Compound & Case & Method & Remark & Δ(V$_{vac}$,top − V$_{vac}$,bottom) [mV] & 2D ferroelectric polarization (half the magnitude of the out-of-plane dipole change per area on switching) [pC/m] \\
\hline
a parallel bilayer of GaSe sliding from AbbA BccB to AbbA CaaC stacking & at -4% biaxial strain, sites lettered from the bottom, anions in capitals & HSE06-D3(BJ) on r2SCAN+rVV10 geometries & not checked against measurements & 28.4 & 0.126 \\